Simulation summary

compound; space group; case; functional; remark; result
V_O carrying 2 extra F atoms near the HfO2/Ge(001) heterointerface; -; 0.4 Å into amorphous HfO2 from interface 1, the upper Ge(001) face against HfO2; r2SCAN; "one site in one model; shallow levels aren't counted; includes a wider rearrangement of the stack"; charge state of lowest formation energy over the whole Ge band gap 0.00 e
amorphous SiO2 with a surface OH density of 4.1 nm⁻²; -; "etch step (*O)SiF3 + HCl(g) + NH3(g) → *OH + NH3(g) + SiClF3(g) (HCl breaking the last Si-O back bond, with NH3 as the proton's relay; once the site has reacted with 2 HF), Si site with initial Si-F bond lengths of 1.56, 1.57 and 1.57 Å and Si-O of 1.60 Å, cleavage of the 1.60 Å bond, 1.45 nm² surface cell"; HSE06-D3(BJ)//r2SCAN+rVV10; "not checked against measurements; a proton is already shared or passed in the adsorbed state; one patch of a glass that a learned potential made; one site of one small amorphous model; the surface is metastable, as it has a lower form"; simultaneous adsorption energy of both reactant molecules (below zero when bound) -1.74 eV
hydroxylated monoclinic ZrO2 (001) slab, 7.5 bridging OH per nm², 5.6 OH per nm² replaced by Br; -; removal of one surface atom as ZrBr4(g), surface area of 1.07 nm² per cell; RPBE//r2SCAN+rVV10; "not checked against measurements; an upper bound"; energy of removal at the most favourable site found, using surface ligands where any are needed 0.30 eV
cubic GaP; -; chlorine on the phosphorus site, N↑ − N↓ equivalent to 0 μB at q = +2 and 1 μB at q = +1; HSE06; one charge is never the lowest (negative U); "(+1/+2) thermodynamic transition level above the valence band edge 1.64 eV; (+1/+2) thermodynamic transition level below the conduction band edge 0.62 eV"
amorphous indium-gallium oxide (1:2 In:Ga); -; "O atom (bonded to 2 In and 2 Ga; to 2 In and 1 Ga without the defect; 3.80 Å from the defect) at an O vacancy holding two H (charge +2; as one H on metal and a hydroxyl; the missing O was bonded to 3 Ga; nearest metals Ga at 1.8 Å, Ga at 2.3 Å, Ga at 2.7 Å, Ga at 3.0 Å and Ga at 3.0 Å)"; r2SCAN; "such values missed their lab check; a learned potential made the glass"; "¹⁷O quadrupole coupling constant (C_Q) -2.32 MHz; quadrupolar asymmetry 0.73"
SiH2I2 adsorbed on Si-terminated C54-TiSi2(111) precovered with 8.8 Si per nm²; -; 1.36 nm² cell; RPBE//rev-vdW-DF2; the same calculation in rev-vdW-DF2 missed its lab check on clean surfaces; E_ads (negative if bound) 0.29 eV
aqueous oxidation of the Si-H bond of SiH(NH2)2-H (a cluster model of hydrogen-rich nitride or polysilazane) by peracetic acid; -; extra explicit H2O: 3, etchant: 1 mol/L, reaction type: multistep oxidation; ωB97M-V/C-PCM//B3LYP-D4; "this method missed its lab check; the change with temperature is unreliable; probably overstates the barrier, as another protonated group would leave first"; log₁₀(k_TST/s⁻¹) per bond (80 °C, [etchant] = 1 M) 4.3
rock salt-type AlN:Mg,Ge (16.7% Mg, 16.7% Ge, relative to all cations); -; relaxed lattice parameters and positions (zero stress), one Al32Mg8Ge8N48 SQS, no configurational averaging; r2SCAN+rVV10; -; "effective number of nearest neighbors of Al 5.9; mean bond distance of Al to its bonded neighbours 2.035 Å; effective number of nearest neighbors of Ge 5.9; mean bond distance of Ge to its bonded neighbours 2.012 Å; effective number of nearest neighbors of Mg 5.9; mean bond distance of Mg to its bonded neighbours 2.117 Å"
pre-reaction complex of the gas-phase oxidative addition Ru(CO)4 + H2S → RuH(SH)(CO)4; -; in the singlet electronic state; ωB97M-V//ωB97X-D3(BJ); not checked against measurements; enthalpy relative to the separated reactants at 298 K -68.7 kJ/mol
hydroxylated (0001) surface of hexagonal La2O3 with 10.0 OH groups per nm²; -; "surface O atom (bonded to H and 2 La, and to Zr of the adsorbate; level with the adsorbate-free surface's top heavy atom; one of 2 alike) beside the adsorbed product of the step O-Zr(C5H5)(NMe2)2* + H2O → O-Zr(C5H5)(NMe2)(OH)* + HNMe2 (earlier: ZrCp(NMe2)3 binds at O-H and loses NMe2 as HNMe2), adsorbate coverage of 0.83 per nm²"; r2SCAN on r2SCAN+rVV10 geometries; "one of several forms of this termination; the surface is metastable, as it has a lower form; the product may have lower forms; a little less sure, as it converged slowly"; Bader charge of O with the core hole (hole charge included) -0.84 e
luzonite Ga3AlAs4; P-43m; interstitial Na, an ordered alloy; r2SCAN with HSE06 band edges + a hydrogenic model with r2SCAN's band mass; a lower state may be missing; "(0/+1) thermodynamic transition level above the valence band edge 1.66 eV; (0/+1) thermodynamic transition level below the conduction band edge 0.01 eV"
(110)-oriented BaTiO3/CaTiO3 perovskite superlattice; -; 1 and 1 cation planes in turn, stress-free, space group Amm2, pseudocubic axes a ≤ b; LDA; "not checked against measurements; functionals give different forms of the perovskite cell"; "average a-axis polar displacement of titanium atoms 0.000 Å; b component of the average Ti polar displacement 0.259 Å; c component of the average Ti polar displacement 0.000 Å"
cleavage of the Al–N bond by aqueous OH⁻ in the AlCl2(H2O)-NH2 cluster model of AlN; -; reactants plus 3 explicit H2O, etchant conc. 1 M, hydrolysis route; ωB97M-V/SMD//B3LYP-D4; "this method missed its lab check; the change with temperature is unreliable; the metal has fewer neighbors than in many solids, so may react far more easily than its film; the metal may hold too few waters; ωB97M-V's barriers on metals are below measured ones"; "Gibbs energy of activation at 80 °C taken as the largest increase from the reactants or any preceding minimum 29.5 kJ/mol; log₁₀(k_TST/s⁻¹) per bond (80 °C, [etchant] = 1 M) 8.5"
the aqueous reaction H2O2 + ZrF3(OSi(OH)3) → ZrF3(OOH) + Si(OH)4; -; undissociated molecules at 1 mol/L in pure water, no explicit solvent; LC-ωPBE-D3(BJ)/SMD//B3LYP-D4; checked against only a few measurements; free energy of reaction ΔGr (T = 25 °C) 7.4 kJ/mol
surface step CpAlH2(a) → CpAlH(a) + H(a) on a RuAl(110) slab terminated by both Al and Ru; -; -; harmonic transition-state theory on optB88-vdW//rev-vdW-DF2; the same calculation in rev-vdW-DF2 missed its lab check on barriers; log10 of the reactive sticking probability at 300 °C 0.0
PtAl2; Fm-3m; fluorite-type structure, in hydrostatic tension; r2SCAN; past the first instability in r2SCAN; stiffness of the softest long-wavelength acoustic mode at 12% mean linear strain 19.0 GPa
Ir; Fm-3m, cubic; step along [001] on the (110) surface, single-layer height, without reconstruction; RPBE on rescaled PBEsol geometries; "the same calculation in r2SCAN+rVV10 missed its lab check; not converged with the slab's thickness or the k-mesh"; isolated-step energy per unit length (extrapolated from terrace widths of 4.1 to 14.9 Å) 61.5 meV/Å
gaseous InMe(OMe)2; -; name: dimethoxo(methyl)indium; binary-encounter-Bethe (BEB) theory on G0W0 levels//ωB97X-D3(BJ); not checked against measurements; "total electron ionization cross section at 10 eV 0.0568 Å²; total electron ionization cross section at 12 eV 0.787 Å²; total electron ionization cross section at 15 eV 2.26 Å²; total electron ionization cross section at 20 eV 5.92 Å²; total electron ionization cross section at 30 eV 11.3 Å²; total electron ionization cross section at 50 eV 16.1 Å²"
F diffusion along the Σ11 (332)[1-10] symmetric tilt grain boundary in bcc W; -; -; r2SCAN; this method missed its lab check; "substitutional F energy relative to the most stable F site there 0.77 eV; E(F_i) − E(most stable F state there) 0.00 eV"
monolayer SnSe2 on a polar monolayer of α-In2Se3-type Al2Se3; -; 1×1 on 1×1 cells, the polar layer strained to fit, the polar layer's dipole towards SnSe2, which lies on its fourfold side; rev-vdW-DF2; "not checked against measurements; rough, as the gap is nearly or fully closed"; "conduction band discontinuity, Ec(SnSe2) − Ec(polar layer) -1.774 eV; SnSe2 CB edge vs. vacuum below the polar layer -6.767 eV"
Mo; Im-3m, cubic; ordered alloy with Mg on 1 of 16 Mo sites, neutral Mo15Mg supercell, space group Pm-3m; PBEsol; -; mean a-axis lattice parameter in terms of the host cell 3.134 Å
amorphous In-Ga oxide (In:Ga = 1:1); -; "In atom (bonded to 5 O; 3.96 Å from the defect) at an O vacancy with one H 3.7 Å away (charge -1; as H on metal; the missing O was bonded to 1 In and 2 Ga; the metals nearest to the vacant site are In at 1.5 Å, In at 2.0 Å, In at 2.4 Å, In at 3.3 Å and Ga at 3.3 Å)"; r2SCAN; "such values missed their lab check, which had only other elements; a learned potential made the glass; it may ionize in a larger cell; metals trap two of the electrons, and in HSE06 such forms are almost never as stable as charge +1; the sign means little, as η is near 1"; "¹¹⁵In C_Q 321 MHz; quadrupolar asymmetry 0.92"
monoclinic HfO2; P2_1/c, monoclinic; magnesium on the hafnium site next to sulfur on the oxygen site, lowest formation energy configuration for each q; HSE06; "its two charges lie on unlike sites or axes; a charge isn't stable at this strain; not checked against measurements"; CTL (+2/0) referenced to the valence band edge at -1% strain, uniaxial loading along [100] 2.602 eV
cubic Y2O3; -; zinc on the yttrium site, charge +2, spin 3/2, on the Y site with 6 O at a mean 2.28 Å, about C3 symmetry, nucleus: Zn with 3 O at 1.94 Å, part of the defect, 2.91 Å from the atom with the most spin; HSE06; "a lower, rearranged state exists; the ground state is unsure; the isotropic part lacks core polarization"; "⁶⁷Zn principal hyperfine coupling constant (smallest in magnitude) -5.59 MHz; ⁶⁷Zn HFC tensor eigenvalue of intermediate magnitude -5.93 MHz; ⁶⁷Zn principal hyperfine coupling constant (largest in magnitude) -5.93 MHz"